Calculated properties

Si(111) fully capped with H on top Si sites, 5.2 nm⁻² of which have been exchanged for F, one impact of a neutral 25 eV Ar atom, incident along the normal, on a line that passes 1.28 Å from F 1.6 Å above the top and 1.25 Å from Si 0.1 Å below the top, slab at 0 K by PBEsol on r²SCAN geometries (remark: not checked against measurements; an atom ended towards the impact's periodic image; one trajectory, not a mean) → residual energy change of the relaxed slab with the Ar and everything it emitted, at rest, versus the pristine slab and the isolated projectile 8.08 eV
bare α-quartz SiO2(0001), closed by siloxane bridges, one impact of a neutral 25 eV Ar atom, incident along the normal, on a line that passes 1.66 Å from O at the top and 1.59 Å from O 0.2 Å below the top, slab at 0 K by DFT (r2SCAN) (remark: not checked against measurements; a longer run might end differently; one trajectory, not a mean) → residual energy change of the relaxed slab with the Ar and everything it emitted, at rest, versus the pristine slab and the isolated projectile 2.15 eV
β-Si3N4(0001) carrying 6.0 nm⁻² NH2 and 6.0 nm⁻² NH, NH2-to-F exchanged at 4.0 nm⁻², one impact of a neutral 50 eV Ar atom, incident along the normal, aimed at a point 0.1 Å from the highest Si atom, on a line that passes 0.54 Å from H 0.8 Å above the top and 0.95 Å from N at the top, slab at 0 K by RPBE on r²SCAN geometries (remark: not checked against measurements; a longer run might end differently; one trajectory, not a mean) → total-energy difference, final state (relaxed slab, departed species at rest) minus initial state (undisturbed slab, free projectile) 5.78 eV
uncovered (-111) face of HfO2 in the monoclinic phase, one impact of a neutral 50 eV Ar atom, incident at 30° from the normal, on a line that passes 0.55 Å from Hf 1.2 Å below the top and 1.68 Å from O 0.6 Å below the top, slab at 0 K by PBEsol on r²SCAN geometries (remark: not checked against measurements; one trajectory, not a mean) → total-energy difference, final state (relaxed slab, departed species at rest) minus initial state (undisturbed slab, free projectile) 3.62 eV
Cl-passivated 2×1 Ge(100) surface with each dimer atom capped by a single Cl, one impact of a neutral 25 eV Ar atom, incident along the normal, on a line that passes 0.90 Å from Cl 2.0 Å above the top and 0.65 Å from Ge at the top, slab at 0 K by PBEsol on r²SCAN geometries (remark: not checked against measurements; one trajectory, not a mean) → total-energy difference, final state (relaxed slab, departed species at rest) minus initial state (undisturbed slab, free projectile) 1.48 eV